- As (P-3m1, no. 164): r2SCAN+rVV10 ħω_p 1.66 eV, vF,rms 4.96 ×10⁵ m/s, resistivity–mean free path product (ρλ) 91.3 ×10⁻¹⁶ Ω m², minimum plasma energy ħω_p 1.59 eV, maximum plasma frequency 1.81 eV, product of bulk resistivity and mean free path (ρ0λ) along the optimal axis 82.3 ×10⁻¹⁶ Ω m²
- GaCo₂La₂ (Immm, no. 71): r²SCAN ħω_p 1.90 eV, vF,rms 2.02 ×10⁵ m/s, resistivity–mean free path product (ρλ) 29.6 ×10⁻¹⁶ Ω m², minimum plasma energy ħω_p 1.87 eV, maximum plasma frequency 1.94 eV, product of bulk resistivity and mean free path (ρ0λ) along the optimal axis 28.4 ×10⁻¹⁶ Ω m²
- Fe₉ZrSc₂ (R-3m, no. 166): r²SCAN ħω_p 3.24 eV, vF,rms 3.21 ×10⁵ m/s, resistivity–mean free path product (ρλ) 17.2 ×10⁻¹⁶ Ω m², minimum plasma energy ħω_p 2.73 eV, maximum plasma frequency 3.47 eV, product of bulk resistivity and mean free path (ρ0λ) along the optimal axis 15.1 ×10⁻¹⁶ Ω m²
- Zn₂Cu₄VTi (P4/mmm, no. 123): r²SCAN ħω_p 2.24 eV, vF,rms 2.42 ×10⁵ m/s, resistivity–mean free path product (ρλ) 25.5 ×10⁻¹⁶ Ω m², minimum plasma energy ħω_p 2.22 eV, maximum plasma frequency 2.25 eV, product of bulk resistivity and mean free path (ρ0λ) along the optimal axis 25.3 ×10⁻¹⁶ Ω m²
- ScMn6Al6 (Imm2): r²SCAN ħω_p 1.90 eV, vF,rms 2.10 ×10⁵ m/s, resistivity–mean free path product (ρλ) 31.3 ×10⁻¹⁶ Ω m², minimum plasma energy ħω_p 1.63 eV, maximum plasma frequency 2.28 eV, product of bulk resistivity and mean free path (ρ0λ) along the optimal axis 21.6 ×10⁻¹⁶ Ω m²
- Cu₂Pd₉Te (P4/mmm, no. 123): r²SCAN ħω_p 3.66 eV, vF,rms 2.73 ×10⁵ m/s, resistivity–mean free path product (ρλ) 12.1 ×10⁻¹⁶ Ω m², minimum plasma energy ħω_p 3.55 eV, maximum plasma frequency 3.71 eV, product of bulk resistivity and mean free path (ρ0λ) along the optimal axis 12.0 ×10⁻¹⁶ Ω m²
- Co₅Y₈ (P2₁/c, no. 14): r²SCAN ħω_p 0.90 eV, vF,rms 1.02 ×10⁵ m/s, resistivity–mean free path product (ρλ) 67.5 ×10⁻¹⁶ Ω m², minimum plasma energy ħω_p 0.63 eV, maximum plasma frequency 1.09 eV, product of bulk resistivity and mean free path (ρ0λ) along the optimal axis 47.7 ×10⁻¹⁶ Ω m²
- BaCa4Mg (Pmma): r²SCAN ħω_p 1.83 eV, vF,rms 2.67 ×10⁵ m/s, resistivity–mean free path product (ρλ) 45.1 ×10⁻¹⁶ Ω m², minimum plasma energy ħω_p 1.41 eV, maximum plasma frequency 2.28 eV, product of bulk resistivity and mean free path (ρ0λ) along the optimal axis 30.9 ×10⁻¹⁶ Ω m²
- AuPdLa (P-62m, no. 189): r²SCAN ħω_p 3.25 eV, vF,rms 4.30 ×10⁵ m/s, resistivity–mean free path product (ρλ) 21.8 ×10⁻¹⁶ Ω m², minimum plasma energy ħω_p 3.19 eV, maximum plasma frequency 3.29 eV, product of bulk resistivity and mean free path (ρ0λ) along the optimal axis 19.9 ×10⁻¹⁶ Ω m²
- Ru₂MnAs (Fm-3m, no. 225): r²SCAN ħω_p 4.17 eV, vF,rms 4.50 ×10⁵ m/s, resistivity–mean free path product (ρλ) 13.4 ×10⁻¹⁶ Ω m²
- TiNiB (Cmcm): r²SCAN ħω_p 4.40 eV, vF,rms 3.73 ×10⁵ m/s, resistivity–mean free path product (ρλ) 10.5 ×10⁻¹⁶ Ω m², minimum plasma energy ħω_p 1.58 eV, maximum plasma frequency 5.35 eV, product of bulk resistivity and mean free path (ρ0λ) along the optimal axis 7.29 ×10⁻¹⁶ Ω m²
- Cr₄CaC₄ (I4/m, no. 87): r²SCAN ħω_p 2.14 eV, vF,rms 2.32 ×10⁵ m/s, resistivity–mean free path product (ρλ) 26.7 ×10⁻¹⁶ Ω m², minimum plasma energy ħω_p 2.00 eV, maximum plasma frequency 2.40 eV, product of bulk resistivity and mean free path (ρ0λ) along the optimal axis 22.2 ×10⁻¹⁶ Ω m²
- Ni₉Zr₂Sb (P4/mmm, no. 123): r²SCAN ħω_p 1.94 eV, vF,rms 2.25 ×10⁵ m/s, resistivity–mean free path product (ρλ) 31.4 ×10⁻¹⁶ Ω m², minimum plasma energy ħω_p 1.33 eV, maximum plasma frequency 2.18 eV, product of bulk resistivity and mean free path (ρ0λ) along the optimal axis 25.3 ×10⁻¹⁶ Ω m²
- Sn₂La₆TeSe₃ (C2/m, no. 12): r2SCAN+rVV10 ħω_p 2.86 eV, vF,rms 5.13 ×10⁵ m/s, resistivity–mean free path product (ρλ) 31.9 ×10⁻¹⁶ Ω m², minimum plasma energy ħω_p 2.79 eV, maximum plasma frequency 2.98 eV, product of bulk resistivity and mean free path (ρ0λ) along the optimal axis 30.7 ×10⁻¹⁶ Ω m²
- Ti3Zn2Ga4 (C2/m): r²SCAN ħω_p 3.01 eV, vF,rms 4.05 ×10⁵ m/s, resistivity–mean free path product (ρλ) 23.2 ×10⁻¹⁶ Ω m², minimum plasma energy ħω_p 1.81 eV, maximum plasma frequency 4.47 eV, product of bulk resistivity and mean free path (ρ0λ) along the optimal axis 11.4 ×10⁻¹⁶ Ω m²
- Ga₂Ni₂Mg (P-3m1, no. 164): r²SCAN ħω_p 5.99 eV, vF,rms 6.86 ×10⁵ m/s, resistivity–mean free path product (ρλ) 9.60 ×10⁻¹⁶ Ω m², minimum plasma energy ħω_p 5.82 eV, maximum plasma frequency 6.31 eV, product of bulk resistivity and mean free path (ρ0λ) along the optimal axis 9.19 ×10⁻¹⁶ Ω m²
- GaPd₂La₂ (C2/m, no. 12): r²SCAN ħω_p 2.84 eV, vF,rms 3.00 ×10⁵ m/s, resistivity–mean free path product (ρλ) 20.2 ×10⁻¹⁶ Ω m², minimum plasma energy ħω_p 2.17 eV, maximum plasma frequency 3.44 eV, product of bulk resistivity and mean free path (ρ0λ) along the optimal axis 14.1 ×10⁻¹⁶ Ω m²
- Al₁₂PdLa₄ (Im-3m, no. 229): r²SCAN ħω_p 2.88 eV, vF,rms 5.02 ×10⁵ m/s, resistivity–mean free path product (ρλ) 32.7 ×10⁻¹⁶ Ω m²
- Zn₂V₃TiC₂ (P3m1, no. 156): r²SCAN ħω_p 2.49 eV, vF,rms 2.14 ×10⁵ m/s, resistivity–mean free path product (ρλ) 18.9 ×10⁻¹⁶ Ω m², minimum plasma energy ħω_p 2.03 eV, maximum plasma frequency 2.69 eV, product of bulk resistivity and mean free path (ρ0λ) along the optimal axis 16.4 ×10⁻¹⁶ Ω m²
- AlAu₃La₃ (C2/m, no. 12): r²SCAN ħω_p 2.62 eV, vF,rms 2.85 ×10⁵ m/s, resistivity–mean free path product (ρλ) 21.9 ×10⁻¹⁶ Ω m², minimum plasma energy ħω_p 2.04 eV, maximum plasma frequency 3.32 eV, product of bulk resistivity and mean free path (ρ0λ) along the optimal axis 14.1 ×10⁻¹⁶ Ω m²
- La4NiGe3 (Pmm2): r²SCAN ħω_p 1.86 eV, vF,rms 2.11 ×10⁵ m/s, resistivity–mean free path product (ρλ) 33.0 ×10⁻¹⁶ Ω m², minimum plasma energy ħω_p 0.53 eV, maximum plasma frequency 2.61 eV, product of bulk resistivity and mean free path (ρ0λ) along the optimal axis 17.6 ×10⁻¹⁶ Ω m²
- Ba5AuBi2O (P4/mmm): r2SCAN+rVV10 ħω_p 1.62 eV, vF,rms 3.36 ×10⁵ m/s, resistivity–mean free path product (ρλ) 69.7 ×10⁻¹⁶ Ω m², minimum plasma energy ħω_p 0.46 eV, maximum plasma frequency 1.96 eV, product of bulk resistivity and mean free path (ρ0λ) along the optimal axis 47.5 ×10⁻¹⁶ Ω m²
- CsRbPd2O4 (Amm2): r²SCAN ħω_p 1.03 eV, vF,rms 2.58 ×10⁵ m/s, resistivity–mean free path product (ρλ) 138 ×10⁻¹⁶ Ω m², minimum plasma energy ħω_p 0.07 eV, maximum plasma frequency 1.78 eV, product of bulk resistivity and mean free path (ρ0λ) along the optimal axis 46.3 ×10⁻¹⁶ Ω m²
- Ca3ScSn12 (P4/mmm): r²SCAN ħω_p 4.57 eV, vF,rms 7.65 ×10⁵ m/s, resistivity–mean free path product (ρλ) 19.5 ×10⁻¹⁶ Ω m², minimum plasma energy ħω_p 4.33 eV, maximum plasma frequency 4.68 eV, product of bulk resistivity and mean free path (ρ0λ) along the optimal axis 18.7 ×10⁻¹⁶ Ω m²